Calculated properties

Task: estimate the rev-vdW-DF2 result for MoF6 as a crystalline solid (molecular crystal, SG Pnma, 4 f.u./primitive cell) (remark: this method missed its lab check on differences between like compounds; the volume may be wrong, to judge by measurements).
Answer: Δ_subE_ZPE -2.3 kJ mol⁻¹